Simulation summary

formula  symmetry  system  functional  E_surf [J m⁻²]
TaSiC2  #160  (11-20) surface plane, 9.6 Å film  GGA-PBEsol  2.1